DFT results

We ran PBE on intermetallic Ni3Au2Cd3 (space group Pmmm) (ε_biax = -0.8% in the (001) plane) and found that its lowest zone-center optical phonon frequency (negative if imaginary) is 55.65 cm⁻¹. We ran r2SCAN on ordered In0.5Sc0.5N (space group Cm) and found that its lowest zone-center optical phonon frequency (negative if imaginary) is 89.36 cm⁻¹, its mean clamped-ion dielectric constant is 6.222 and its orientationally averaged refractive index in the long-wavelength limit is 2.494. When intermetallic Fe4Co3Ni (space group I4/mmm) is calculated with PET-OMat-S (machine-learned potential), the lowest zone-center optical phonon frequency (negative if imaginary) is 117.7 cm⁻¹. When zinc blende manganese mononitride (ε_biax = +1% in the (110) plane) is calculated with r2SCAN, the lowest zone-center optical phonon frequency (negative if imaginary) is 506.1 cm⁻¹. We ran PW91 on CdHgSTe (space group P3m1) (+2% biaxial strain in the (0001) plane, other dimensions held) and found that its lowest zone-center optical phonon frequency (negative if imaginary) is 25.03 cm⁻¹. We ran PBEsol on ZnSnO3 (zinc metastannate) (space group R32) and found that its lowest zone-center optical phonon frequency (negative if imaginary) is 99.05 cm⁻¹. When L12 InMg3 (space group Pm-3m) is calculated with PET-MAD-S 1.6 (machine-learned potential), the lowest zone-center optical phonon frequency (negative if imaginary) is 131.1 cm⁻¹. We ran PET-MAD-S 1.6 (machine-learned potential) on strontium zirconium nitride (SrZrN2) (space group R-3m) (ε_biax = -1.6% in the (0001) plane) and found that its lowest zone-center optical phonon frequency (negative if imaginary) is 113.7 cm⁻¹. We ran Buckingham (force field) on TiO2 (titanium dioxide) (space group P3_221) (+1.6% biaxial strain parallel to (0001), zero out-of-plane strain) and found that its lowest zone-center optical phonon frequency (negative if imaginary) is 83.03 cm⁻¹. We ran LDA on ordered Si0.5Ge0.5 (space group Pmma) and found that its lowest zone-center optical phonon frequency (negative if imaginary) is 94.44 cm⁻¹. When merenskyite (palladium ditelluride) (ε_biax = +2% in the (0001) plane) is calculated with MACE-MPA-0 (machine-learned potential), the lowest zone-center optical phonon frequency (negative if imaginary) is 54.16 cm⁻¹. We ran MACE-MPA-0 (machine-learned potential) on ytterbium tin titanium oxide (Yb2SnTiO6) (space group P4/mmm) and found that its lowest zone-center optical phonon frequency (negative if imaginary) is -166.0 cm⁻¹. We ran PBEsol on intermetallic Cr2Tl (space group I4/mmm) (+1.5% [001] uniaxial strain, lateral dimensions fixed) and found that its lowest zone-center optical phonon frequency (negative if imaginary) is 118.2 cm⁻¹. When rock-salt PbSe (space group Fm-3m) (-1% biaxial strain in the (001) plane) is calculated with revTPSS, the lowest zone-center optical phonon frequency (negative if imaginary) is 56.66 cm⁻¹. We ran PET-OMat-S (machine-learned potential) on scandium lead tantalum oxide (ScPb2TaO6) (space group Amm2) (ε_biax = +1% in the (001) plane) and found that its lowest zone-center optical phonon frequency (negative if imaginary) is 39.02 cm⁻¹. We ran MACE-MPA-0 (machine-learned potential) on BeHg2Zn2O5 (space group C2/m) and found that its lowest zone-center optical phonon frequency (negative if imaginary) is -548.8 cm⁻¹. When a two-dimensional structure of ordered AlTe0.5Se0.5 is calculated with PBE, the lowest zone-center optical phonon frequency (negative if imaginary) is 53.52 cm⁻¹. We ran PBE on InBe2N2Cl (space group P-6m2) (cell parameters taken from Be2YN2Cl) and found that its lowest zone-center optical phonon frequency (negative if imaginary) is -131.3 cm⁻¹. When cubic perovskite strontium stannate is calculated with MACE-MPA-0+D3(BJ) (machine-learned potential), the lowest zone-center optical phonon frequency (negative if imaginary) is 60.79 cm⁻¹. We ran rigid-ion Morse (force field) on magnesium zinc oxide (MgZn2O3) (space group I-4m2) (ε_biax = +2.4% in the (001) plane) and found that its lowest zone-center optical phonon frequency (negative if imaginary) is 150.3 cm⁻¹. When Zn3S2Se (space group I-4m2) is calculated with MACE-MPA-0 (machine-learned potential), the lowest zone-center optical phonon frequency (negative if imaginary) is 71.72 cm⁻¹. We ran MACE-MPA-0 (machine-learned potential) on ordered Ge0.75Sn0.25 (space group Cmmm) and found that its lowest zone-center optical phonon frequency (negative if imaginary) is 30.45 cm⁻¹. When Ag2Se (space group I4/mmm) (+0.5% biaxial strain in the (001) plane) is calculated with PBE, the lowest zone-center optical phonon frequency (negative if imaginary) is 30.57 cm⁻¹. When a sheet of HfSSe (+1.6% uniaxial strain along a shortest lattice vector) is calculated with MACE-MPA-0 (machine-learned potential), the lowest zone-center optical phonon frequency (negative if imaginary) is 111.3 cm⁻¹.